DFT results

Th$_2$N$_2$Se [I4/mmm]
functional: r²SCAN
a-axis lattice constant: 4.020 Å
cell parameter along the c axis: 12.75 Å

indium aluminum oxide InAl$_3$O$_6$ [R3]
functional: PBEsol
a-axis lattice constant: 4.965 Å
cell parameter along the c axis: 13.32 Å
crystallographic density D$_x$: 5.111 g/cc
average nearest-neighbor distance: 1.898 Å
Al–neighbour distance averaged over the 6 closest atoms: 1.936 Å

Mo$_2$SSe$_3$ [P3m1], $\mathrm{N_{S}}$ center, 1 in 4
functional: PBE+D3(BJ)
a-axis lattice constant: 3.232 Å
cell parameter along the c axis: 12.52 Å
average distance from the dopant site to its 3 nearest neighbors: 2.004 Å
relative change in mean atomic volume: -1.202 %

hafnium vanadium sulfide HfVS$_4$ [P2/m]
functional: PBE+D3(BJ)
a-axis lattice constant: 5.583 Å
lattice parameter b: 3.416 Å
cell parameter along the c axis: 5.934 Å
crystallographic density D$_x$: 5.248 g/cc
average nearest-neighbor distance: 2.416 Å
lattice parameter β (conventional cell): 90.14 degrees